Within r2SCAN meta-GGA, CaAg4Si2 (Cmmm) is found to have an intraband plasma frequency of 5.90 eV, an rms electron group velocity at EF of 8.98 ×10⁵ m/s, a figure of merit ρ0λ of 13.1 ×10⁻¹⁶ Ω m², a minimum plasma frequency of 5.46 eV, an ωp,max of 6.66 eV and a resistivity × MFP along the best axis of 10.8 ×10⁻¹⁶ Ω m².
Within r2SCAN meta-GGA, Na3AgU2S6 (C2/m) is found to have an intraband plasma frequency of 0.38 eV, an rms electron group velocity at EF of 1.12 ×10⁵ m/s, a figure of merit ρ0λ of 406 ×10⁻¹⁶ Ω m², a minimum plasma frequency of 0.13 eV, an ωp,max of 0.46 eV and a resistivity × MFP along the best axis of 278 ×10⁻¹⁶ Ω m².
Within r2SCAN meta-GGA, La2Ag4ZnGa3 (P-4m2) is found to have an intraband plasma frequency of 4.23 eV, an rms electron group velocity at EF of 4.70 ×10⁵ m/s, a figure of merit ρ0λ of 14.3 ×10⁻¹⁶ Ω m², a minimum plasma frequency of 3.54 eV, an ωp,max of 4.54 eV and a resistivity × MFP along the best axis of 12.0 ×10⁻¹⁶ Ω m².
BaMgIn2Sn (Imm2) was studied in r2SCAN meta-GGA, where its intraband plasma frequency equals 2.59 eV, its rms electron group velocity at EF equals 5.46 ×10⁵ m/s, its figure of merit ρ0λ equals 43.2 ×10⁻¹⁶ Ω m², its minimum plasma frequency equals 2.01 eV, its ωp,max equals 3.09 eV and its resistivity × MFP along the best axis equals 32.0 ×10⁻¹⁶ Ω m².